Simulation summary

Nb diffusion along the coincidence interface of Cu(111) with β-Si3N4(0001), 9:1 surface unit cells, twist angle 0°, in-plane strain in Si3N4 of -0.3% and -0.3% by r²SCAN (remark: this method missed its lab check; an idealized interface) → Nb–V pair migration energy along [-101] (Cu sites) 1.57 eV, Nb–V pair migration energy along [1-21] (Cu sites) 1.57 eV